When CoLi₆MnN₄ (I222, orthorhombic) (-0.75% biaxial strain parallel to (001)) is calculated with AM05 (remark: doubtful), the density of states within about 0.4 eV of the Fermi level is 0.391 states/eV per atom.
When ordered Ge₀.₁₂₅Si₀.₈₇₅ (P4̄3m, cubic) (-2.4% biaxial strain parallel to (001)) is calculated with HSE06, the calculated smallest direct gap is 0.919 eV.